tetragonal Ru2PtNi (P4mm), biaxially strained by -2.4% in the (001) plane by PBEsol => density of states within about 0.2 eV of the Fermi level 1.152 states/eV per atom, mean Fermi velocity 3.911 10⁵ m/s, energy relative to the unstrained cell 24.51 meV/atom, mean in-plane stress, positive in tension -12.88 GPa
rhombohedral ordered In0.5Ga0.5P0.5Sb0.5 (R3m), +3% [11-20] uniaxial strain by WC => density of states within about 0.2 eV of the Fermi level 0.141 states/eV per atom
rhombohedral ordered Ba0.5Ca0.5O (R-3m) by PBE+D3(BJ) => density of states within about 0.2 eV of the Fermi level 0.344 states/eV per atom, mean Fermi velocity 1.616 10⁵ m/s
tetragonal CuZnO2 (P-4m2) by PBEsol+D3(BJ) => density of states within about 0.2 eV of the Fermi level 0.588 states/eV per atom